Simulation summary

CuAu-type CuGaS2 / DFT (r2SCAN) / effective mass of electrons 0.17 m_0 [experiment: CuGaS2 (I-42d): electron mass 0.13 m_e (phase-shift-difference)]
CaP2N4 (Cc) / r2SCAN+D4 / effective mass of electrons 0.92 m_0
AlGa3P2AsSb (Pmm2) / DFT (PBEsol) (remark: doubtful) / effective mass of electrons 0.11 m_0
ordered Ga0.2Al0.8N (I4/m) / AK13 / effective mass of electrons 0.54 m_0
CaAgInSe3 (Cm) / optB86b-vdW / effective mass of electrons 0.14 m_0
KNa2BP2 (I4/mmm) / TASK / effective mass of electrons 0.71 m_0
LiAlC2O6 (R-3) / mBJ / effective mass of electrons 1.44 m_0
Cd2Al2Se5 (P-3m1) / TM / effective mass of electrons 0.16 m_0
Li3VSe2Te2 (Cmm2) / DFT (PBEsol) / effective mass of electrons 1.66 m_0
LuSc3O6 (R3) / DFT (PBEsol) / effective mass of electrons 1.88 m_0
HgBe4STe4 (R3m) / DFT (PBEsol) (remark: doubtful) / effective mass of electrons 0.49 m_0
MgTiRhGa (F-43m) / LDA (VWN) / effective mass of electrons 1.56 m_0
Ba2V2O7 (C2/m) / DFT (PBEsol) (remark: doubtful) / effective mass of electrons 2.29 m_0
GaAlSb2 (P2/m) / TASK / effective mass of electrons 0.16 m_0
ordered SnS1.75Se0.25 (R3m) / SCAN / effective mass of electrons 0.41 m_0
ordered In0.25Ga0.25Al0.5Sb (P-4m2) / SCAN (remark: doubtful) / effective mass of electrons 0.12 m_0